Computed values

We ran r²SCAN on r²SCAN+rVV10 geometries on a Si atom (in H2ISi; bonded to 2 H and I, and to O of the surface) of reacted SiH2I2 (split into H2ISi (on Cu and O) and I (on Cu)) on bare Cu2O (111) substrate (adsorption density 0.81 nm⁻²) (remark: another termination may be more stable; the surface is metastable, as it has a lower form; includes a rearrangement of the slab; other products may be lower) and found that its ground-state QTAIM charge of Si is 2.62 e.
When an added N atom (bonded to 1 Si at 1.70 Å, 2 Zn at 1.95 to 2.20 Å and 1 In at 2.13 Å; 0.3 Å into the amorphous InGaZnO4 from the interface) at an O vacancy with 2 N in place of 2 O beside it (charge 0; 1.0 Å into the amorphous InGaZnO4 from the interface) in a stack of amorphous SiO2 on amorphous InGaZnO4 is calculated with HSE (remark: one small model of the interface; includes a wider rearrangement of the stack), the IAO atomic charge of nitrogen in the electronic ground state is -1.34 e.
We ran ωB97M-V//ωB97X-D3(BJ) on the gas-phase protolysis Ti(N(CH3)2)3Cp + CH3OH → Ti(N(CH3)2)2(CH3O)Cp + HN(CH3)2 (remark: this method missed its lab check on transition metals' reaction enthalpies) and found that its molar reaction enthalpy Δ_rH at T = 298 K is -68.4 kJ mol⁻¹, its Gibbs free energy change for the reaction at 100 °C and 1 bar is -70.1 kJ mol⁻¹, its Gibbs free energy change for the reaction at 200 °C and 1 bar is -70.5 kJ mol⁻¹, its Gibbs free energy change for the reaction at 300 °C and 1 bar is -70.8 kJ mol⁻¹ and its Gibbs free energy change for the reaction at 400 °C and 1 bar is -71.1 kJ mol⁻¹.
When Mo(211) slab, initially bare, with N surface coverage of 4.1 atoms per square nanometre (0.97 nm² surface cell) is calculated with rev-vdW-DF2//r²SCAN+rVV10 (remark: a rebuilt layer, which a real surface needn't reach; r2SCAN+rVV10 missed its lab check on level shifts; r2SCAN+rVV10's magnetism here may be an artefact), the electron work function is 4.59 eV and the work function shift with respect to the unmodified surface is 0.24 eV.
We ran r²SCAN ΔSCF on r²SCAN+rVV10 geometries on a C atom (in C11H19O2; bonded to O and 2 C; one of 2 alike) of reacted 2,2,6,6-tetramethyl-3,5-heptanedione (enol) (split into C11H19O2 (on Zr) and H (on O)) on hydroxylated monoclinic ZrO2(-111) surface (4.5 bridging OH/nm²) (adsorption density 0.56 nm⁻²) (remark: its lab check passed, but had no case like this; other products may be lower; less sure, as electrons probably drifted into a level that the hole pulls down) and found that its binding energy E_b of the carbon 1s level with respect to the vacuum level of the surface without adsorbates (calibrated to one measured line) is 291.49 eV.
We ran HSE06 on r²SCAN geometries on an In atom (bonded to 5 O at 2.10 to 2.19 Å) in indium zinc oxide (amorphous, 2 In per 1 Zn) (quenched sample no. 3, free of defects) (remark: such values missed their lab check, which had only other elements; a learned potential made the glass) and found that its ¹¹⁵In quadrupole coupling C_Q (eQV_zz/h) is -211 MHz.
When brittle cleavage parallel to the (110) crystallographic plane of scandium nitride in Fm-3m is calculated with r²SCAN (remark: this method missed its lab check; leaves out plastic flow and lattice trapping), the Griffith fracture toughness K_Ic (min. over crack front orientations) is 1.31 MPa m^0.5 and the maximum Griffith mode-I fracture toughness over crack-front directions is 1.34 MPa m^0.5.
We ran RPBE on r²SCAN geometries on vacancy-mediated migration of osmium in pentatitanium trisilicide in P63/mcm (substitutional on the Ti site, paired with V_Ti) (remark: not checked against measurements; activation energies built on it missed their lab check) and found that its migration barrier E_m (∥ [001]) is 2.96 eV, its upper limit on the migration energy for diffusion in all three dimensions is 3.47 eV and its highest saddle-point energy for solute jumps, relative to the most stable solute–vacancy pair is 2.96 eV.
When an N-vacancy center plus extra F in the near-interface region of the Si3N4/Si(001) structure (z = 0.3 Å into amorphous Si3N4, with z = 0 at interface 1) is calculated with HISS (remark: one site in one model; a nearby site is lower; a lower state of another sort isn't counted; the defect moves or rebonds away from this site; includes a wider rearrangement of the stack; not checked against measurements), the energy released on binding a free F atom, with the defect in charge state +1 both before and after is 7.57 eV and the F binding energy with respect to the isolated atom, Fermi energy at the valence-band edge of Si (positive if binding is favourable) is 8.15 eV.
When the sublimation Ga2(C5H10N)2(Me)4(s) → Ga2(C5H10N)2(Me)4(g) (C5H10N has SMILES [NH-]C1CCCC1) (molecular crystal, space group P21, hypothetical packing copied from the Al analogue) is calculated with r²SCAN+rVV10//rev-vdW-DF2 (remark: the same calculation in rev-vdW-DF2 missed its lab check on differences between like compounds), the vibrationless sublimation energy Δ_subE at 0 K is 125.2 kJ mol⁻¹ and the molar enthalpy of sublimation at T = 298 K is 121.3 kJ mol⁻¹.
When the As_Ga–V_Ga center in gallium arsenide (charge 0, spin 1/2, about C1 symmetry, nucleus: As with 3 Ga at 2.43 to 2.46 Å, with the most spin) is calculated with DD-PBE0 on HSE06 geometries (remark: probably depends on the cell's size), the net unpaired spin inside the atomic Voronoi polyhedron is 0.378 electrons.
We ran r²SCAN on a Zn atom (bonded to 4 O; 3.81 Å from the defect) at an O vacancy with one H 2.1 Å away (charge -1; as H on metal; the missing O was bonded to 1 Ga and 3 Zn; the metals nearest to the vacant site are Ga at 1.7 Å, Zn at 1.8 Å, Zn at 2.0 Å, Zn at 2.6 Å and Zn at 2.7 Å) in amorphous InGaZnO4 (cooled at 270 K/ps) (remark: not checked against measurements; a learned potential made the glass; it may ionize in a larger cell; metals trap two of the electrons, and in HSE06 such forms are almost never as stable as charge +1; includes a lasting rearrangement of the glass; without the cell's charged background, about 0.2 eV higher per unit of positive charge; with the core hole its sign may differ) and found that its initial-state contribution to the Zn 1s binding energy shift from the average over Zn atoms in the defect-free film is 0.14 eV and its Zn 1s binding energy shift in the initial-state approximation, relative to the same atom without the defect is -0.12 eV.
We ran PW6B95-D3(BJ)//ωB97X-D3(BJ) on an intermediate of the gas-phase silylation Pt(acac)2 + SiH2Cl2 → Pt(SiHCl2)(acac) + Hacac (singlet, whose only reacting bonds are the old Pt-O and the new Pt-Si; Hacac: acetylacetone (enol), acac: acetylacetonate) (remark: not checked against measurements) and found that its enthalpy at 298 K with respect to the infinitely separated reactants is -46.6 kJ mol⁻¹.
We ran DD-PBE0 on Cl_i in amorphous In2O3 (Fermi level at the conduction band edge, relative to ½Cl2) (remark: a learned potential made the glass; not checked against measurements) and found that its root-mean-square deviation of the formation energy from its site average, charge -1 is 0.37 eV.
When a Ti_Zn center in zinc selenide (N↑ − N↓ equivalent to 1 μB at q = +1 and 2 μB at q = 0) is calculated with HSE (remark: such energies were too low in their lab check), the vertical luminescence energy for conduction-band electron capture, initial defect charge +1 is 0.74 eV, the vertical photoionisation energy for electron release from charge state 0 is 1.36 eV, the vertical emission energy for radiative hole capture at charge state 0 is 1.06 eV and the vertical photoionization energy for hole emission from charge state +1 is 1.68 eV.
We ran r²SCAN on Fe on V's site in VN in P-6m2 (remark: not checked against measurements) and found that its heat of solution of iron (references: bulk Fe and bulk V) is 2.93 eV.
We ran rev-vdW-DF2 on atomic H adsorbed on Si-terminated Mo3Si(110) precovered with 14.8 F per nm² (1.35 nm² cell) (remark: the surface itself rearranges; the layer rearranges into a lower form than its reference; may include a further rebuilding of the surface) and found that its nearest-neighbour H_ads–Mo_surf distance is 1.88 angstrom.
We ran PBE0-D3(BJ)/SMD//B3LYP-D4 on the aqueous cleavage of the Si-O bond of Si(OH)3-OGe(OH)3 (a cluster model of SiGe's oxide) by H2F3⁻ (3 further explicit waters, etchant at 1 mol/L, associative path) (remark: this method missed its lab check) and found that its Gibbs free energy of activation ΔG‡ at 25 °C for the greatest climb from the reactants or any previously reached minimum is 48.1 kJ mol⁻¹ and its log10(k_Eyring/s⁻¹) per bond at 25 °C with 1 mol/L etchant is 4.4.
When a Fe_i center in germanium (at the measured lattice, charge +1, spin 3/2, about C3v symmetry, nucleus: Ge with 4 Ge at 2.45 to 2.53 Å and 1 Fe at 2.79 Å, 2.79 Å from the atom with the most spin, mean of 3 alike) is calculated with r²SCAN on HSE06 geometries, the net unpaired spin inside the atomic Voronoi polyhedron is 0.009 electrons.
We ran r²SCAN on a Zn atom (bonded to 4 O; 3.19 Å from the defect) at interstitial H (charge +1; as a hydroxyl; nearest metals Zn at 2.4 Å, Zn at 2.5 Å, Zn at 2.6 Å, Zn at 3.2 Å and Zn at 3.2 Å) in gallium zinc oxide (amorphous, 1 Ga per 2 Zn) (remark: not checked against measurements; a learned potential made the glass; without the cell's charged background, about 0.2 eV higher per unit of positive charge; with the core hole its sign may differ) and found that its initial-state contribution to the Zn 1s binding energy shift from the average over Zn atoms in the defect-free film is 0.22 eV and its Zn 1s binding energy shift in the initial-state approximation, relative to the same atom without the defect is 0.08 eV.
When an O vacancy with added H near the interface of monoclinic HfO2(001) on amorphous SiO2 (z = 6.2 Å into amorphous SiO2, with z = 0 at interface 1) is calculated with HSE (remark: one site in one model; this method missed its lab check), the A_iso(29Si) of the atom with the highest spin population, q = 0 is -1207.2 MHz.
We ran RPBE on Mo replacing Co at the coincident-site interface formed by Si-terminated CoSi2(111) and Ru(0001) (area per solute 0.86 nm², surface cell ratio 7:13, relative rotation 5.2°, residual Ru strain 2% / 2%) (remark: the same calculation in r2SCAN missed its lab check; an idealized interface, with no sites tried inside the Ru; the conductor would break within itself first) and found that its ΔW_sep per solute atom (Rice-Wang), solute on the CoSi2 fracture surface, negative for embrittlement is 1.03 eV.
When an isolated slab with 6 metal-atom layers built from bulk antipolar Pbca Hf0.5Zr0.5O2 in the (001) orientation (indexed on a 10.0 × 5.2 × 5.1 Å cell, Hf and Zr in alternate planes, bare, doped with 1 Si for Hf per 53 Å² cell, dopants in the middle layers) is calculated with PBEsol on r²SCAN+rVV10 geometries (remark: not checked against measurements), the Si incorporation energy with uptake of α-cristobalite SiO2 and release of monoclinic HfO2 is 1.856 eV per Si and the magnitude of the dopant-induced change in the vacuum potential step across the slab is 0.03 eV.
We ran HSE on Be on Al's site next to a vacancy of Al in wurtzite AlN in P63mc (charge -1, spin 3/2, about Cs symmetry, nucleus: Al with 4 N at 1.87 to 1.89 Å, 5.02 Å from the atom with the most spin) (remark: a state with opposed spins is lower; the ground state is unsure; the sign means little, as η is near 1) and found that its ²⁷Al nuclear quadrupole coupling constant (NQCC) is -2.90 MHz and its asymmetry parameter of the electric-field-gradient (EFG) tensor is 0.91.